Within DD-PBE0 on HSE06 geometries, the Se-vacancy pair (Se$_{As}$–V$_{Ga}$) in cubic GaAs (charge -1, spin 1/2, about Cs symmetry, nucleus: As with 3 Ga at 2.43 to 2.47 Å, with the most spin, mean of 2 alike) (remark: probably depends on the cell's size; the isotropic part lacks core polarization) is found to have an A$_{iso}$(⁷⁵As) of 310 MHz and a ⁷⁵As dipolar hyperfine coupling A$_{dip}$ (A∥ = A$_{iso}$ + 2A_dip) of 75.1 MHz.